Simulation summary

AgMgRbTe$_{2}$, thin (100)-oriented layer, about 9 Å thick, with S for the outermost Te by HSE06 -> ionization energy 4.4 eV
InHgTlCl$_{6}$ (P312, #149) by DD-RSH-CAM -> computed widest gap in the density of states around E$_{F}$ 4.914 eV, computed occupied-unoccupied gap 4.914 eV
MnPd2Ga (I4/mmm), neutral Pd-on-Mn antisite, 32-atom cell, from the pure elements by r²SCAN -> formation energy 0.2 eV
Ca2PdZn4Si3 (P-4m2), Al substituting for Zn (site 1 of 3), 1 in 12 by SevenNet-l3i5 (machine-learned potential) -> substitutional energy -0.2 eV
Zr$_{3}$S$_{2}$TeSe$_{3}$ (P1, #1) by HSE06+D3(BJ) -> computed band gap 0.9 eV
copper germanide (Cu$_{3}$Ge) (P6$_{3}$/mmc, #194), (10$\bar{1}$1) facet, 12.2 Å film by PBEsol -> computed band gap 0.0 eV
Cu$_{2}$AuPd$_{2}$, thin (001)-oriented layer, about 9 Å thick ({110} on the underlying tetragonal axes) by rVV10 -> computed band gap 0.0 eV
(010) ordered Ga$_{1.5}$Al$_{0.5}$Se$_{0.5}$Te$_{2.5}$ surface (Cm, #8), 6.2 Å film by r²SCAN+rVV10 -> computed band gap 1.2 eV
Pb3CdSnTe5 (Cm), (010) surface, 9.0 Å film by vdW-DF2 -> conduction band minimum below the vacuum level 4.2 eV
BiSrAs (Cmcm, #63) by optB88-vdW (remark: doubtful) -> DOS within ~0.2 eV of E$_{F}$ 0.351 states/eV per atom
(10$\bar{1}$1) Sn$_{4}$Pt$_{2}$Rh surface (R$\bar{3}$m, #166), 10.9 Å film by r²SCAN (remark: doubtful) -> DOS within ~0.2 eV of E$_{F}$ 0.421 states/eV per atom
Ir$_{3}$Co$_{3}$Ti$_{2}$ (R$\bar{3}$m, #166) by HSE06 -> DOS within ~0.4 eV of E$_{F}$ 0.585 states/eV per atom, Voigt–Reuss–Hill shear modulus 164.1 GPa, E$_{Hill}$ 412.0 GPa, elastic stiffness constant C$_{11}$ 538.4 GPa, elastic stiffness constant C$_{12}$ 169.7 GPa, elastic stiffness constant C$_{13}$ 138.2 GPa
Ga$_{6}$ScY$_{5}$La$_{3}$ (F222, #22) by PBEsol -> formation energy per atom -0.4 eV/atom
ordered Mg$_{0.5}$Zn$_{0.375}$Cd$_{0.125}$S (P1, #1) by HSE06 -> V/N 22 Å³/atom
(100) Rh$_{2}$NdP$_{2}$ surface (P4/nmm, #129), 4.1 Å film by PBEsol -> magnetic moment per atom 0.7 μ_B/atom
silicon diselenide (SiSe$_{2}$) (P2$_{1}$/c, #14), W-for-Si substitution (site 2 of 2), 1 in 8 by HSE06+D3(BJ) (remark: doubtful: this method may have relaxed the cell to another structure than the given one) -> substitutional energy 2.6 eV